Simulation summary

At the r2SCAN-D4//ωB97X-D3(BJ) level, the complex formed between SiCl3(CH2CH2CH3) and Si(O)(OSiH3)3 in the gas phase before they react to yield SiCl3(CH2CH2CH2) and Si(OH)(OSiH3)3 (doublet; second reactant: a molecular model of a non-bridging oxygen, which is an Si-O radical; surface modeled: silica) (remark: not checked against measurements) shows a ΔH(298 K) relative to separated reactants of -25.0 kJ mol⁻¹.

According to rev-vdW-DF2, isomerization of the cyclic adsorbate cyclo[C(CHC)CCHCHCH]* to ring-opened CCHCHCHCCHC* on Rh(211) has a C–C distance at the transition state (breaking bond) of 1.94 angstrom, a transition-state imaginary-mode wavenumber with immobile slab atoms, sign dropped of 465 cm^-1, a net adsorbate charge at the transition state from Bader analysis of -0.83 e and a zero-point vibrational energy correction to the forward reaction barrier of -0.09 eV.

According to r2SCAN+rVV10 on rescaled rev-vdW-DF2 geometries, one F atom filling a monovacancy 2.3 Å beneath the Pd(111) surface (remark: the same calculation in rev-vdW-DF2 missed its lab check on pure metals) has an E_f(F_Pd) vs. HF(g) − 0.5 H2(g) and solid Pd of 2.59 eV and an energy of the impurity at this site relative to the same kind of site 4.5 Å deep (negative means more stable here) of 0.02 eV.

According to ωB97X-D3(BJ), gaseous GaCl2(OH)⁻ (doublet, anion of: dichloro(hydroxo)gallium) has a length of the shortest bond between central Ga and ligand Cl of 2.266 angstrom, a longest centre–ligand distance r_max(Ga–Cl) of 2.290 angstrom, a gallium–oxygen distance of 1.852 angstrom, a Cl-Ga-Cl bond angle of 108 deg, a minimum bond angle θ(Cl–Ga–O) of 104 deg and a largest chlorine–gallium–oxygen bond angle of 109 deg.